α-Al$_2$O$_3$, (Y$_{\mathrm{Al}}$ + Si$_{\mathrm{Al}}$) complex, charge 0, spin 1/2, about C3 symmetry, nucleus: Al with 6 O at 1.79 to 2.00 Å, 3.76 Å from the atom with the most spin, mean of 3 alike by HSE06 hybrid DFT (remark: this charge is never the stable one; the isotropic part lacks core polarization) -> ²⁷Al principal hyperfine constant A$_{ii}$ (smallest in magnitude) 8.96 MHz, intermediate-magnitude principal value of the ²⁷Al hyperfine tensor 9.58 MHz, principal ²⁷Al hyperfine coupling of largest magnitude 12.0 MHz
wurtzite AlN in P63mc, B on Al's site next to S on N's site, charge 0, spin 1/2, about Cs symmetry, nucleus: Al with 4 N at 1.90 to 1.93 Å, 3.12 Å from the atom with the most spin, mean of 2 alike by HSE06 hybrid DFT (remark: this charge is never the stable one; the isotropic part lacks core polarization) -> ²⁷Al principal hyperfine constant A$_{ii}$ (smallest in magnitude) 23.9 MHz, intermediate-magnitude principal value of the ²⁷Al hyperfine tensor 24.5 MHz, principal ²⁷Al hyperfine coupling of largest magnitude 29.3 MHz